Formula	Space group	Method	Remark	Energy of formation [eV/atom]	measured
cubic Rh$_3$Pu	No. 221	PET-OMat-S (machine-learned potential)	-	-0.40	formation enthalpy = -198 kJ/mol (298 K, Knudsen effusion mass spectrometry)
hexagonal Hg$_2$La	No. 191	PET-OMAD-S (machine-learned potential)	doubtful: it relaxed to a cell whose proportions differ from the given one's by over 8%	-0.63	-
GaAlIn2NAs3	Aem2	TM	doubtful: it includes the strain energy of another functional's geometry	-0.20	-
6H-Ta$_2$Ba$_4$O$_9$	No. 176	r²SCAN+D3(BJ)	-	-3.26	-